First-principles data

PBEsol on HSE06 geometries gives a N vacancy in aluminum nitride (AlN) (charge +2, spin 1/2, about C3v symmetry, nucleus: Al with 3 N at 1.83 to 1.84 Å, with the most spin, mean of 3 alike) a quadrupole coupling eQVzz/h of ²⁷Al of 23.2 MHz and a net spin on the atom (in its Voronoi cell) of 0.192 electrons.

ωB97M-V//ωB97X-D3(BJ) predicts that Ru(PF3)4⁻(g) → Ru(PF3)3(g) + PF3⁻(g) (remark: not checked against measurements; a ground state's spin is unsure) has a dissociation energy at 0 K of 5.06 eV.

r2SCAN meta-GGA gives silicon (Si) (Fd-3m) (stretched along [111] with all other stress components relaxed to a constant 8 GPa hydrostatic pressure, stress and strain in excess of their hydrostatic values) a distance between the Si-Si neighbours that the load stretches most (at 0% tensile strain) of 2.301 Å, a distance between the Si-Si neighbours that the load stretches most (at 1% tensile strain) of 2.313 Å, a distance between the Si-Si neighbours that the load stretches most (at 2.5% tensile strain) of 2.332 Å, a distance between the Si-Si neighbours that the load stretches most (at 5% tensile strain) of 2.367 Å, a distance between the Si-Si neighbours that the load stretches most (at 7.5% tensile strain) of 2.407 Å and a distance between the Si-Si neighbours that the load stretches most (at 10% tensile strain) of 2.451 Å.

HSE06 hybrid DFT gives freestanding monolayer h-BN with C substituted at the B site (remark: such sites, shapes and spins missed their lab check) a net spin moment (charge +1) of 0.0 μB, a distance from the C atom to its nearest neighbour, N (charge +1) of 1.36 Å, a Bader charge of the C atom (charge +1) of 1.52 e, a net spin moment (charge 0) of 1 μB, a distance from the C atom to its nearest neighbour, N (charge 0) of 1.41 Å and a Bader charge of the C atom (charge 0) of 1.16 e.

r2SCAN+rVV10 with spin–orbit coupling predicts that Ga substituting for Mo in free-standing monolayer 2H-MoS2 (remark: such values missed their lab check) has a transition level above valence band (-1/-2) of 1.92 eV, a transition level below conduction band (-1/-2) of -0.19 eV and a transition level relative to the vacuum level (-1/-2) of -4.20 eV.

r2SCAN+rVV10//rev-vdW-DF2 gives the dissociation of adsorbed CH3NH2 into adsorbed CH3 and NH2 on Si-terminated ZrSi2(021) (lattice parameters c < a < b) (remark: not checked against measurements) a reaction energy (each species adsorbed separately) of -2.06 eV.

RPBE//r2SCAN+rVV10 gives the reaction Ge2H6(g) → GeH3* + GeH3* (dissociative adsorption; GeH3 goes to the Si atom and GeH3 to the Sb atom) at the two atoms of one dimer (bare Si and bare Sb) on otherwise hydrogen-covered silicon (001)-(2×1) surface (surface cell area 2.36 nm²) (remark: not checked against measurements; other bonds change too; the surface rearranged as it relaxed) a reaction energy (from the separated reactants to the product) of 0.19 eV.

r2SCAN-D4//ωB97X-D3(BJ) predicts that the gas-phase ion-pair formation e⁻ + CoCp(CO)(N2) → CoCp(N2)⁻ + CO⁺ + e⁻ (remark: not checked against measurements; the double hybrid and the other functionals disagree; a ground state's spin is unsure) has a thermochemical threshold energy at 0 K of 14.77 eV.